Calculated properties

wurtzite GaN (P63mc), Be–In complex (Be_i–In_Ga), charge +2 by r²SCAN → Bader atomic charge at a single N site (distance to defect centre: 0.3 Å) -1.84 e, mean QTAIM charge q(Ga) of 2 atoms 2.0 Å from the centre of the defect 1.58 e, Bader atomic charge at a single Ga site (distance to defect centre: 2.3 Å) 1.60 e, mean QTAIM charge q(N) of 2 atoms 3.0 Å from the centre of the defect -1.84 e, Bader atomic charge at a single N site (distance to defect centre: 3.2 Å) -1.59 e, mean QTAIM charge q(N) of 3 atoms 3.3 Å from the centre of the defect -1.60 e
HBr-induced splitting of In(OH)2(H2O)-AsH2 (InAs model cluster) at its In–As bond under aqueous conditions, 3 further explicit waters, etchant at 1 mol/L, its parts already together, a path on which the metal first binds the new group by ωB97M-V/SMD//B3LYP-D4 (remark: this method missed its lab check; includes the metal's uptake of water; the metal may hold too few waters) → electronic energy of the product complex relative to the isolated reactants -76.9 kJ mol⁻¹
amorphous Ga-Zn-O with Ga:Zn = 2:1, Ga atom (bonded to 4 O; 3.01 Å from the defect) at interstitial H (charge -1; as a hydroxyl; nearest metals Ga at 2.5 Å, Zn at 2.5 Å, Zn at 2.5 Å, Ga at 3.0 Å and Ga at 3.0 Å) by r²SCAN (remark: such values missed their lab check; a learned potential made the glass; metals trap two of the electrons; includes a lasting rearrangement of the glass) → ⁷¹Ga QCC (C_Q) -13.9 MHz, asymmetry parameter of the nuclear quadrupole interaction 0.42
alpha-Al2O3, Si–Ca complex (Si_Al–Ca_Al), charge -1, spin 1/2, about C1 symmetry, nucleus: O with 3 Al at 1.79 to 1.91 Å, 2.3 Å from the atom with the most spin by HSE (remark: this charge is never the stable one) → smallest-magnitude principal value of the ¹⁷O hyperfine tensor -76.0 MHz, principal component of A(¹⁷O) with the second-largest magnitude -76.2 MHz, principal component of A(¹⁷O) with the largest absolute value -108 MHz, core contribution to the ¹⁷O Fermi contact term 7.26 MHz
bilayer of PtSSe (S-Pt-Se from the bottom) with its upper layer shifted 5/6 of the cell's long diagonal from AbC CbA stacking, sites lettered from the bottom, anions in capitals, AbC AcB is at 1/3 by r2SCAN+rVV10 (remark: not checked against measurements) → total energy minus that of the AbC AcB-stacked structure 65.62 meV per unit cell, vertical separation between the closest atomic planes of neighboring layers 3.446 Å, out-of-plane potential difference (top minus bottom, in vacuum) 1312.5 mV
amorphous In-Zn-O with In:Zn = 1:3, Zn atom (bonded to 4 O; 2.50 Å from the defect) at interstitial H (charge -1; as a hydroxyl; nearest metals Zn at 2.2 Å, Zn at 2.4 Å, Zn at 2.5 Å, Zn at 2.5 Å and Zn at 2.6 Å) by HSE06 on r2SCAN geometries (remark: such values missed their lab check; a learned potential made the glass; it may ionize in a larger cell; metals trap two of the electrons, and in HSE06 such forms are almost never as stable as charge +1; the sign means little, as η is near 1) → ⁶⁷Zn quadrupolar coupling constant C_Q -18.6 MHz
BaZrO3 (110) surface (Pm-3m), cubic perovskite structure, 17.8 Å slab, with a stepped cut in a cell of 5.95 × 8.41 Å, for the Zr atom 1.14 Å below the outermost atom by r²SCAN → q_Bader 2.51 e, minimum Zr-O distance 1.92 Å
CH3CH(CH3)OH* dissociation to CH3C(CH3)OH* and H* on the Rh(111) surface at a Cp precoverage of 1.9 nm⁻², 1.57 nm² cell by r2SCAN+rVV10//rev-vdW-DF2 (remark: the same calculation in rev-vdW-DF2 missed its lab check on clean surfaces' barriers; the slab's lower magnetic state isn't used) → activation energy from the adsorbed reactant 0.79 eV